Calculated properties

| formula | space group | case | functional | remark | binding energy to the dislocation (positive if they attract, Fermi level 0.22 eV above the valence band) [eV] | binding energy to the dislocation (positive if they attract, Fermi level 0.95 eV above the valence band) [eV] |
|---|---|---|---|---|---|---|
| silicon | Fd3̄m | interstitial Al at the perfect screw dislocation, Burgers vector 1/2⟨110⟩, line along ⟨110⟩, core structure: glide set, reconstructed with a double period, one defect per 15.4 Å of line | HSE06 on r2SCAN geometries | the same calculation in r2SCAN missed its lab check | 1.25 | 1.99 |